Simulation summary

compound, symmetry, system, theory, result
chalcopyrite BeN2Si, #122, "ε_[001] = +1.2%, uniaxial", DFT-PBEsol, "strain energy per atom 1.099 meV atom⁻¹; σ (uniaxial, tension positive) 3.743 GPa"
Al4P2AsSb, Pmm2, +1% uniaxial strain along [010], DFT-PBEsol, "strain energy per atom 0.720 meV atom⁻¹; σ (uniaxial, tension positive) 1.028 GPa"
CdSSeZn, #156, [0001]–[11-20] shear strain: +2.25%, DFT-PBE, strain energy per atom 0.696 meV atom⁻¹; τ 0.398 GPa
ordered V3Ge0.5Si0.5, #200, "uniaxial [001] strain of +2.4%, laterally clamped", SevenNet-l3i5 (machine-learned potential), "strain energy per atom 5.830 meV atom⁻¹; σ (uniaxial, tension positive) 5.813 GPa"